Simulation summary

When an Ag_{Ir} center (next to 11 Ir and 1 W) in tetragonal WIr8 (space group No. 139) (sublattice concentration 1/24) is calculated with r2SCAN, the near-Fermi-level density of states (DOS, window half-width ≈ 0.4 eV) is 0.754 states/eV per atom. When monoclinic HfTaSeTe3 (space group No. 6) is calculated with r2SCAN, the near-Fermi-level density of states (DOS, window half-width ≈ 0.4 eV) is 0.433 states/eV per atom. When Mg substituting for Ag in LaAu10Ag2 (space group P-1) (1 in 4) is calculated with r2SCAN, the near-Fermi-level density of states (DOS, window half-width ≈ 0.4 eV) is 0.292 states/eV per atom. When an Au_{Nb} center (6-fold site) in tetragonal Nb3B2 (space group No. 127) (sublattice concentration 1/18) is calculated with r2SCAN+SOC, the near-Fermi-level density of states (DOS, window half-width ≈ 0.4 eV) is 0.354 states/eV per atom. We ran LDA on a Rh_{Pt} center in A15 Nb3Pt (sublattice concentration 1/8) and found that its near-Fermi-level density of states (DOS, window half-width ≈ 0.4 eV) is 1.105 states/eV per atom. We ran mBEEF on a Cs_{K} center in scheelite-type KRuO4 (sublattice concentration 1/4) and found that its near-Fermi-level density of states (DOS, window half-width ≈ 0.4 eV) is 0.403 states/eV per atom, its spin polarization P close to the Fermi level is 77.07 %, its net spin magnetisation per cell is 4 μ_B and its largest local spin magnetic moment μ_spin is 0.511 μ_B. When a Fe_{Pt} center in monoclinic La3IrPt (space group No. 12) (sublattice concentration 1/6) is calculated with PBEsol, the near-Fermi-level density of states (DOS, window half-width ≈ 0.4 eV) is 0.734 states/eV per atom. We ran rev-vdW-DF2 on a Mn_{Cu} center (site 4 of 4) in rhombohedral Pt3Cu4Al (space group No. 160) (x_Mn = 25%) and found that its near-Fermi-level density of states (DOS, window half-width ≈ 0.4 eV) is 0.701 states/eV per atom, its spin polarization P close to the Fermi level is 6.45 %, its net spin magnetisation per cell is 3.445 μ_B and its largest local spin magnetic moment μ_spin is 3.168 μ_B.